First-principles data

reaction intermediate for Ga–N bond cleavage by F⁻ in Ga(NH2)2(NH3)-NHGa(NH2)2(NH3) (GaN cluster model) in aqueous solution, 3 further explicit waters, etchant at 1 mol/L, a path on which the metal first binds the new group; at this point: with the bond whole and a new group other than water on the metal by B3LYP-D4/C-PCM → distance between the central Ga and the leaving N 2.094 angstrom
protolysis reaction Ga(CH3)3(g) + (CH3)2NNH2(g) → Ga(CH3N(CH3)NH)(CH3)2(g) + CH4(g) by ωB97X-D3(BJ) → Ga–N internuclear separation for the new bond in the first-listed product 1.83 angstrom, Mayer bond order (MBO) of the newly formed Ga–N bond in the first product 1.11, Hirshfeld partial charge on the Ga atom of the first product 0.51 e, length of the newly formed H–C bond in the second product 1.10 angstrom, Mayer bond order between the newly bonded H and C atoms in the second product 1.00